Computed values

r2SCAN gives Ru (Fm-3m) (in shear on (111) along [-1-12], other stresses relaxed) (remark: past the first instability in r2SCAN) a bond length d of the most stretched Ru–Ru pair at a shear strain of 10.5% of 2.756 Å, a bond length d of the most stretched Ru–Ru pair at a shear strain of 14% of 2.792 Å, a bond length d of the most stretched Ru–Ru pair at a shear strain of 17.5% of 2.832 Å, a bond length d of the most stretched Ru–Ru pair at a shear strain of 21% of 2.878 Å, a bond length d of the most stretched Ru–Ru pair at a shear strain of 24.5% of 2.927 Å and a bond length d of the most stretched Ru–Ru pair at a shear strain of 26.2% of 2.953 Å.